We ran r2SCAN on HSE06 geometries on N on O's site next to Si on Zr's site in monoclinic ZrO2 in P21/c (charge 0, spin 1/2, on the O site with 4 Zr at a mean 2.21 Å, about C1 symmetry, nucleus: O with 1 Si at 1.65 Å and 2 Zr at 2.09 to 2.19 Å, 2.66 Å from the atom with the most spin) (remark: this charge is never the stable one; in a test radical the isotropic part was over 25% off the all-electron value) and found that its isotropic ¹⁷O hyperfine coupling a is -7.33 MHz and its axial ¹⁷O hyperfine coupling b (A∥ = a + 2b) is -4.01 MHz.
When a defect pair of calcium on the aluminum site and zirconium on the aluminum site in corundum (Al2O3) (charge +1, spin 1/2, about C1 symmetry, nucleus: O with 4 Al at 1.87 to 2.19 Å and 1 O at 2.12 Å, with the most spin) is calculated with hybrid DFT (HSE06), the isotropic ¹⁷O hyperfine coupling a is -59.6 MHz, the axial ¹⁷O hyperfine coupling b (A∥ = a + 2b) is -81.0 MHz, the quadrupole coupling eQVzz/h of ¹⁷O is -8.27 MHz, the field-gradient asymmetry η is 0.38, the net spin on the atom (in its Voronoi cell) is 0.490 electrons and the net s spin on the atom (in its PAW sphere) is 0.011 electrons.
We ran r2SCAN on HSE06 geometries on In on Hf's site next to N on O's site in monoclinic HfO2 in P21/c (charge -1, spin 1/2, on the O site with 3 Hf at a mean 2.08 Å, about C1 symmetry, nucleus: O with 4 Hf at 2.14 to 2.26 Å, 2.99 Å from the atom with the most spin) (remark: this charge is never the stable one; in a test radical the isotropic part was over 25% off the all-electron value) and found that its isotropic ¹⁷O hyperfine coupling a is -5.67 MHz and its axial ¹⁷O hyperfine coupling b (A∥ = a + 2b) is -2.55 MHz.